Simulation summary

When NaCaBi in P4/nmm is calculated with the relaxation of a second structure type (r2SCAN), the calculated functional's gap in the half-Heusler form is 1.55 eV.

When Cu2AgP2 in P1 is calculated with r2SCAN+rVV10, the volume is 15.3 Å³ per atom.

We ran r2SCAN+rVV10 on CaSnTa2O8 in C2/c (no spin) and found that its formation energy is -2.98 eV per atom.

We ran r²SCAN on 2H-NbS2 in P6_3/mmc and found that its density is 4.24 g/cm³ and its cohesive energy is 5.33 eV/atom. Measurements on it find a density of 4.41 g/cm³ (hexagonal). Measurements on NbS2 (phase not stated) find a cohesive energy of 5.68 eV per atom.

When Sc3Fe3GaGe2 in P-62m is calculated with r²SCAN (remark: the magnetic order is undecided), the net magnetic moment is 0.00 μB per atom.

We ran derived from DFT (r2SCAN) on Na3MoO5 in I4/mmm and found that its band gap of the r2SCAN run from which G0W0 starts is 2.18 eV.

We ran r2SCAN+U on NiIn3O6 in Pa-3 and found that its formation energy is -1.63 eV per atom.

We ran r²SCAN on 2H delafossite YCuO2 and found that its calculated band gap is 2.96 eV. Experimentally, YCuO2 (phase not stated) has an optical gap of 3.5 eV.

When MnScTiO5 in Cc is calculated with r2SCAN+U, the formation energy is -3.05 eV per atom.

When Mn2Co4GeAs in P4/mmm is calculated with r²SCAN, the largest atomic moment is 3.32 μB, the magnetisation is 1.38 T, the size of the spin polarisation at Fermi level is 100 % and the lead of parallel spins over the best other order is 196 meV per magnetic atom.

We ran r²SCAN on Mn2BN in P6_3/mmc and found that its volume is 8.9 Å³ per atom.

When CrCo6Ga in Fm-3m is calculated with r²SCAN, the volume is 11.3 Å³ per atom.